Calculated properties

low-density amorphous InGaZnO₄ (5.53 g/cm³), O atom (bonded to 2 Ga and 1 Zn; 2.84 Å from the defect) at interstitial H (charge -1; as H on metal; nearest metals Ga at 1.7 Å, Ga at 2.0 Å, Zn at 2.9 Å, Ga at 2.9 Å and Ga at 3.4 Å) / DFT (r2SCAN) (remark: not checked against measurements; a learned potential made the glass; usually not the lowest form at this charge; includes a lasting rearrangement of the glass; without the cell's charged background, about 0.2 eV higher per unit of positive charge; with the core hole its sign may differ) / initial-state O 1s core-level binding energy shift relative to the O average in the defect-free film: 0.07 eV / initial-state contribution to the O 1s binding energy shift, referenced to the same atom with no defect present: -0.11 eV